Calculated properties

Calculations on Mo$_3$Pt$_2$Cu$_3$ in P$\bar{4}$m2, no. 115 with DFT-r2SCAN yield a N(E) within ~0.4 eV of E$_F$ of 0.593 states/eV per atom.
Calculations on neutral antisite Bi on the Mg sublattice (Bi$_\text{Mg}$) (10-fold site) in Mg$_6$AuBi$_2$ in P$\bar{6}$2m, no. 189 (27-atom supercell, referenced to the pure elements) with PET-OMAD-S (machine-learned potential) yield a defect formation enthalpy ΔH$_f$ of 0.96 eV.
Calculations on Cs$_2$MgBr$_4$ in I4/mmm, no. 139 with revPBE0 yield a C44 of 4.21 GPa, a highest zone-center phonon frequency of the computed cell of 222.0 cm-1, a ν (Hill average) of 0.273, a longitudinal acoustic velocity (polycrystalline average) of 2.372 km/s, a polycrystalline shear wave velocity of 1.326 km/s and a Debye temperature Θ$_D$ from the average sound velocity of 129.0 K.
Calculations on a (100)-oriented MgLaIrGe$_2$ surface in I$\bar{4}$m2, no. 119 (8.3 Å thick film) with optB86b-vdW yield a calculated band gap E$_g$ of 0.00 eV.
Calculations on the (100) surface of Pb3Sn2SeTe4 in I4/mmm (8.9 Å film) with DFT-r2SCAN yield a surface energy per unit area of 0.23 J m-2.
Calculations on CaIr$_2$Sn$_2$ in P4/nmm, no. 129 with HISS+SOC yield a calculated band gap E$_g$ of 0.00 eV.
With DFT-HSE06, we obtain for a (010)-oriented Ag$_2$SiTe$_3$ surface in P2$_1$/c, no. 14 (3.6 Å thick film) a valence band maximum below the vacuum level of 5.71 eV.
Calculations on HfZrAg2 in P4mm with PET-OMAD-S (machine-learned potential) yield a V/N of 19.1 A^3/atom.
With PET-OMat-S (machine-learned potential), we obtain for MnFe$_4$Ni$_{15}$ in P4/mmm, no. 123 a formation energy per atom of -0.09 eV atom⁻¹.
Calculations on a (11$\bar{2}$0)-oriented Mg$_3$TiRh$_4$ surface in R$\bar{3}$m, no. 166 (4.3 Å thick film) with DFT-HSE06 yield a work function φ of 4.16 eV.
With DFT-PBEsol, we obtain for a (101)-oriented Ti$_4$IrAu surface in P4/mmm, no. 123 (11.6 Å thick film) a calculated band gap E$_g$ of 0.00 eV.
With DFT-r2SCAN, we obtain for Ti$_4$InBiN$_2$ in P$\bar{6}$m2, no. 187 a unit-cell parameter a of 3.211 Å and a unit-cell edge length c of 13.43 Å.
With DFT-PBEsol, we obtain for a thin film exposing the (110) face of BaInTaO$_5$ (approximately 11 Å thick, indexed in the ordered unit cell, with Ra on the outermost Ba sites) a valence band maximum below the vacuum level of 5.14 eV.
With DFT-PBEsol, we obtain for Li$_3$Hg$_2$In$_3$Se$_8$ in P$\bar{4}$, no. 81 a bulk modulus B of 37 GPa.
With DFT-HSE06, we obtain for a (100)-oriented Ni$_5$Ga$_2$Si surface in I4/mmm, no. 139 (5.4 Å thick film) a N(E) within ~0.2 eV of E$_F$ of 0.434 states/eV per atom.
Calculations on Sc2Co2GeSi in P4mm with DFT (LDA) yield a N(E) within ~0.4 eV of E$_F$ of 0.795 states/eV per atom.
Calculations on a (110)-oriented V$_4$W$_5$ surface in I4/mmm, no. 139 (13.0 Å thick film) with DFT-HSE06 yield a work function φ of 4.99 eV.
Calculations on La substituting for Y in YRu2CP in C2/c (1 in 6) with DFT-PBEsol yield a substitution energy E$_{sub}$ of 0.43 eV.
With DFT-r2SCAN, we obtain for a (11$\bar{2}$0)-oriented Zr$_2$GaN surface in R3m, no. 160 (6.4 Å thick film) a surface energy per unit area of 1.76 J m-2.
With r²SCAN+D3(BJ)-ATM, we obtain for a (10$\bar{1}$0)-oriented Sc$_2$TiB$_6$ surface in P6/mmm, no. 191 (18.5 Å thick film) a work function φ of 3.63 eV.
With DFT-PBEsol, we obtain for Sc$_3$TiN$_4$ in Pm$\bar{3}$m, no. 221 a formation energy per atom of -2.05 eV atom⁻¹.
With N12, we obtain for Pt$_3$Pd$_2$ in I4/mmm, no. 139 a N(E) within ~0.2 eV of E$_F$ of 1.962 states/eV per atom.
Calculations on the (110) surface of Ag7Cu3 in P4mm (4.0 Å film) with PET-OMAD-S (machine-learned potential) yield a surface energy per unit area of 1.28 J m-2.
Calculations on neutral antisite Ti on the Pt sublattice (Ti$_\text{Pt}$) (site 1 of 2) in TiSnPt$_2$Se$_8$ in P3m1, no. 156 (36-site supercell) with r²SCAN+D3(BJ) yield an avg. 1NN radial relaxation around the defect (+ outward, − inward) of 0.062 Å and a max. displacement of host atoms of 0.097 Å.